First-principles data

Ca3Al3Sn2NbO14 (space group P321) | DFT (r2SCAN) | volume per atom: 12.8 Å3/atom